Simulation summary

* monoclinic ordered InP0.5As0.5 (Pm, no. 6), neutral In on the P site (site 2 of 3), 24 atoms/cell: r2SCAN mean outward shift of the defect site's first shell of neighbours 0.164 Å, largest shift of a host atom 0.192 Å
* ScAlNb2O8 (Cm), neutral O vacancy (site 8 of 8), 36-atom cell: r2SCAN mean outward shift of the defect site's first shell of neighbours 0.014 Å, largest shift of a host atom 0.148 Å
* orthorhombic ordered Mg0.125Cd0.875Te (Fmm2, no. 42), neutral Te vacancy (site 4 of 4), 32 atoms/cell: HSE06 mean outward shift of the defect site's first shell of neighbours -0.293 Å, largest shift of a host atom 1.084 Å
* monoclinic KNaZn3O4 (Cm, no. 8), neutral O vacancy (next to 2 Na and 2 Zn), 27 atoms/cell: r2SCAN mean outward shift of the defect site's first shell of neighbours 0.034 Å, largest shift of a host atom 0.282 Å
* tetragonal CoPt9Sn2 (P4/mmm, no. 123), neutral Pt on the Sn site, 24 atoms/cell: r2SCAN (remark: not the ground state) mean outward shift of the defect site's first shell of neighbours -0.009 Å, largest shift of a host atom 0.079 Å
* trigonal Ta5VCN5 (P3m1, no. 156), neutral vanadium vacancy, 48 atoms/cell: r2SCAN mean outward shift of the defect site's first shell of neighbours 0.115 Å, largest shift of a host atom 0.157 Å
* NaAcFeH6 (P3m1), neutral H vacancy (site 2 of 2), 27-atom cell: r2SCAN (remark: doubtful) mean outward shift of the defect site's first shell of neighbours 0.046 Å, largest shift of a host atom 0.083 Å
* monoclinic In6Ga2As7Sb (Cm, no. 8), neutral As vacancy (site 5 of 7), 48 atoms/cell: r2SCAN mean outward shift of the defect site's first shell of neighbours -0.384 Å, largest shift of a host atom 0.444 Å
* rhombohedral Cd8SSeTe6 (R3m, no. 160), neutral Cd vacancy (site 5 of 8), 48 atoms/cell: r2SCAN mean outward shift of the defect site's first shell of neighbours -0.253 Å, largest shift of a host atom 0.269 Å
* rhombohedral SrPt3 (R-3m, no. 166), neutral Pt vacancy (site 2 of 3), 36 atoms/cell: r2SCAN mean outward shift of the defect site's first shell of neighbours -0.017 Å, largest shift of a host atom 0.129 Å
* hexagonal MgLaSn (P63/mmc, no. 194), neutral La vacancy (site 1 of 2), 36 atoms/cell: PBEsol mean outward shift of the defect site's first shell of neighbours -0.288 Å, largest shift of a host atom 0.982 Å
* Ga8P5As3 (P1), neutral P-on-As antisite (site 2 of 3), 32-atom cell: r2SCAN mean outward shift of the defect site's first shell of neighbours -0.060 Å, largest shift of a host atom 0.066 Å